DFT results

| Formula | Space group | Functional | Remark | Formation energy [eV per atom] | measured |
|---|---|---|---|---|---|
| monoclinic SnSi3O8 | C2 | WC | doubtful: it includes the strain energy of another functional's geometry | -2.4 | - |
| L12 AlNi3 | - | PBEsol | - | -0.4 | formation enthalpy = -37.5 kcal/mol (L1_2) |